Simulation summary

| Formula | Symmetry | Functional | Result |
|---|---|---|---|
| Sc2AlMoO6 | R3, rhombohedral | r2SCAN+U | rms displacement along one axis at 298 K (Sc) 0.062 Å; rms displacement along one axis at 298 K (Al) 0.061 Å; rms displacement along one axis at 298 K (Mo) 0.053 Å; rms displacement along one axis at 298 K (O) 0.069 Å |
| Rb4In2S5 | P-1, triclinic | r2SCAN+rVV10 | rms displacement along one axis at 298 K (Rb) 0.196 Å; rms displacement along one axis at 298 K (In) 0.129 Å; rms displacement along one axis at 298 K (S) 0.155 Å |
| CoTi2O2(PO4)2 | P21/c, monoclinic | r2SCAN+U | rms displacement along one axis at 298 K (Co) 0.076 Å; rms displacement along one axis at 298 K (Ti) 0.065 Å; rms displacement along one axis at 298 K (P) 0.063 Å; rms displacement along one axis at 298 K (O) 0.088 Å |
| Cu2BeGeS4 | I-42m, tetragonal | r2SCAN meta-GGA | rms displacement along one axis at 298 K (Cu) 0.111 Å; rms displacement along one axis at 298 K (Be) 0.097 Å; rms displacement along one axis at 298 K (Ge) 0.080 Å; rms displacement along one axis at 298 K (S) 0.085 Å |
| CaMg2F6 | C2/m, monoclinic | r2SCAN meta-GGA | rms displacement along one axis at 298 K (Ca) 0.108 Å; rms displacement along one axis at 298 K (Mg) 0.084 Å; rms displacement along one axis at 298 K (F) 0.117 Å |
| YAgO2 | P63/mmc, hexagonal | r2SCAN meta-GGA | rms displacement along one axis at 298 K (Ag) 0.136 Å; rms displacement along one axis at 298 K (Y) 0.083 Å; rms displacement along one axis at 298 K (O) 0.087 Å |
| Ba3Pb2Cl10 | R-3m | r2SCAN+rVV10 | rms displacement along one axis at 298 K (Ba) 0.116 Å; rms displacement along one axis at 298 K (Pb) 0.171 Å; rms displacement along one axis at 298 K (Cl) 0.131 Å |
| VNiP | Pnma | r2SCAN meta-GGA | rms displacement along one axis at 298 K (V) 0.065 Å; rms displacement along one axis at 298 K (Ni) 0.065 Å; rms displacement along one axis at 298 K (P) 0.060 Å |
| PrAl3(BO3)4 | C2/c | r2SCAN meta-GGA | rms displacement along one axis at 298 K (Pr) 0.070 Å; rms displacement along one axis at 298 K (Al) 0.060 Å; rms displacement along one axis at 298 K (B) 0.064 Å; rms displacement along one axis at 298 K (O) 0.072 Å |
| Zn2Ni3O8 | C2/m, monoclinic | r2SCAN+U | rms displacement along one axis at 298 K (Zn) 0.077 Å; rms displacement along one axis at 298 K (Ni) 0.057 Å; rms displacement along one axis at 298 K (O) 0.072 Å |
| CaTaAsO6 | P-31c, trigonal | r2SCAN meta-GGA | rms displacement along one axis at 298 K (Ca) 0.088 Å; rms displacement along one axis at 298 K (Ta) 0.078 Å; rms displacement along one axis at 298 K (As) 0.067 Å; rms displacement along one axis at 298 K (O) 0.083 Å |
| CdCl2-type MgCl2 | - | r2SCAN+rVV10 | rms displacement along one axis at 298 K (Mg) 0.124 Å; rms displacement along one axis at 298 K (Cl) 0.120 Å |